DFT results

DFT-LDA run on Zn2CdO3 (Cmc21) (remark: doubtful: it includes the strain energy of another functional's geometry) finished: formation energy = -1.52 eV per atom
GGA-PBEsol run on silver arsenate (Ag3AsO4) (P-43n, no. 218), at 4 GPa finished: density of states within about 0.4 eV of the Fermi level = 0.310 states/eV per atom
TPSS run on Cd2Sn4S3Te3 (P3m1, no. 156) (remark: doubtful: the gap is so narrow that the bands may be crossed or inverted) finished: calculated smallest direct gap = 0.539 eV
GGA-PBEsol run on Au6TaSb (P4/mmm, no. 123) finished: calculated band gap = 0.00 eV
PET-OMat-S (machine-learned potential) run on MnFe6Ga6 (Immm) finished: formation energy = -0.15 eV per atom
GGA-PBEsol run on CsCl-type rhodium aluminide, +1.5% biaxial strain in the (001) plane, other dimensions held finished: density of states within about 0.2 eV of the Fermi level = 0.353 states/eV per atom, mean Fermi velocity = 4.864 10⁵ m/s, energy relative to the unstrained cell = 8.270 meV/atom, mean in-plane stress, positive in tension = 6.634 GPa
HSE06 hybrid DFT run on MoPd (Pmma) (remark: doubtful: it includes the strain energy of another functional's geometry) finished: formation energy = 0.00 eV per atom
r2SCAN meta-GGA run on BaSiOSe2 (P2_12_12_1, no. 19) finished: hole mass (harmonic mean over directions) = 0.932 m_e, shear modulus (Hill average) = 17.11 GPa, Young's modulus (Hill average) = 42.70 GPa, Poisson's ratio (Hill average) = 0.247, longitudinal speed of sound in a polycrystal = 3.391 km/s